Simulation summary

transition-state theory on optB88-vdW//r2SCAN+rVV10 run on clean (110) surface of tungsten, MoO2Cl2 adsorbed on a full inhibitor layer of aniline (bound by aniline → C6H6N* + ½ H2; 2.7 per nm²), less one molecule per cell,, 1.48 nm² cell, gas at 10 Pa (remark: not checked against measurements; with estimated vibrations) finished: log10 of the equilibrium fractional coverage by the intact molecule, ignoring reactions (400 °C) = 0.0
transition-state theory on r2SCAN+rVV10 run on clean (0001) surface of ruthenium, RuO4 adsorbed on a full inhibitor layer of 1-hexyne (bound by BuCCH → C6H9* + ½ H2; 6.3 per nm²), less one molecule per cell,, 1.57 nm² cell, gas at 10 Pa (remark: not checked against measurements; it binds more strongly between the inhibitors; the adsorbed precursor is ionized, so this holds only at about one per cell; with estimated vibrations) finished: log10 of the equilibrium fractional coverage by the intact molecule, ignoring reactions (250 °C) = -4.2
transition-state theory on HSE06-D3(BJ)//r2SCAN+rVV10 run on non-crystalline HfO₂ with 6.7 surface OH groups per square nanometer, trimethylgallium adsorbed on a full inhibitor layer of butanethiol (bound by BuSH + OH* → C4H9S* + H2O; 3.3 per nm²), 1.19 nm² cell, gas at 10 Pa (remark: not checked against measurements; one patch of a glass that a learned potential made; with estimated vibrations) finished: log10 of the equilibrium fractional coverage by the intact molecule, ignoring reactions (250 °C) = -5.8
transition-state theory on r2SCAN+rVV10 run on non-crystalline SiO₂ with 4.1 surface OH groups per square nanometer, HfCl4 adsorbed on a full inhibitor layer of octylphosphonic acid (bound by OctPO3H2 + OH* → PC8H18O3* + H2O; 4.1 per nm²), less one molecule per cell,, 1.45 nm² cell, gas at 10 Pa (remark: not checked against measurements; it binds more strongly between the inhibitors; one patch of a glass that a learned potential made; rates may be too high at low temperature; the reference layer relaxed to a lower form; the slab has a lower form; with estimated vibrations) finished: log10 of the equilibrium fractional coverage by the intact molecule, ignoring reactions (250 °C) = -7.1
transition-state theory on r2SCAN+rVV10 run on clean (111) surface of copper, RuO4 adsorbed on a full inhibitor layer of thiophene (bound by thiophene → C4H3S* + ½ H2; 4.7 per nm²), less one molecule per cell,, 1.48 nm² cell, gas at 10 Pa (remark: not checked against measurements; with estimated vibrations) finished: log10 of the equilibrium fractional coverage by the intact molecule, ignoring reactions (250 °C) = 0.0
transition-state theory on rev-vdW-DF2//r2SCAN+rVV10 run on distorted cubic TaN(100), bare, tricarbonyl(1,3-cyclohexadiene)ruthenium adsorbed, 1.54 nm² cell, gas at 10 Pa (remark: not checked against measurements; a structure isn't fully relaxed; its electronic state is in doubt; the ideal slab's distortion is peculiar to this cell) finished: log10 of the equilibrium fractional coverage by the intact molecule, ignoring reactions (250 °C) = 0.0
transition-state theory on rev-vdW-DF2//r2SCAN+rVV10 run on CoSi₂(111) terminating in a Si-Co-Si sandwich layer, without adsorbates, tricarbonyl(trimethylenemethane)ruthenium adsorbed on a full inhibitor layer of (dimethylamino)trimethylsilane (bound by SiMe3(NMe2) → SiC5H14N* + H*; 2.7 per nm²), 1.10 nm² cell, gas at 10 Pa (remark: not checked against measurements; with estimated vibrations) finished: log10 of the equilibrium fractional coverage by the intact molecule, ignoring reactions (250 °C) = -10.3
transition-state theory on optB88-vdW//r2SCAN+rVV10 run on AlN(0001), with NH2 on three in four of the top Al atoms and NH3 on the rest, carrying the product of Mo(C6H6)2 → Mo(C6H6)* + C6H6, H2 adsorbed, 1.00 nm² cell, gas at 10 Pa (remark: not checked against measurements; the polar slab has an unscreened field; the precursor's own reaction is doubtful) finished: log10 of the equilibrium fractional coverage by the intact molecule, ignoring reactions (250 °C) = -6.1